Simulation summary

According to r2SCAN, H interstitial in amorphous In-Ga-Zn-O (In:Ga:Zn = 2:1:3) (162-atom sample no. 4, Fermi level at the conduction band minimum, against ½H2) (remark: a learned potential made the glass; the activation energy is too high, to judge by measurements) has an E_f + Em (lowest formation energy, long-range migration barrier), q = +1 of -0.18 eV. At the detailed balance with unit sticking on optB88-vdW//rev-vdW-DF2 level, NH3 adsorbed on Al/Ir-terminated IrAl(110) (remark: the same calculation in rev-vdW-DF2 missed its lab check on binding energies) shows a log₁₀ of the desorption rate coefficient in s⁻¹ at 200 °C of 7.1, a log₁₀ of the desorption rate coefficient in s⁻¹ at 300 °C of 8.5 and a log₁₀ of the desorption rate coefficient in s⁻¹ at 400 °C of 9.4. At the optB88-vdW//rev-vdW-DF2 level, the reaction AlH(N(CH3)3)* → Al(N(CH3)3)* + H* on Al/Co-terminated CoAl(110) (remark: this method puts whole depositions too far uphill) shows a reaction energy for separately adsorbed reactants and products of -0.22 eV. According to PBEsol, interstitial O at the Σ7 (321)[-111] symmetric tilt grain boundary in bcc W (one O atom per 0.38 nm² of boundary, pulled along its normal at 0 K with the lateral lattice held, 60-site bicrystal 5.5 Å across at its narrowest with boundaries 13 Å apart, strain counted from the clean bicrystal's length, tension positive) (remark: not fully relaxed) has a normal stress σn (ε = 12%) of 17.7 GPa.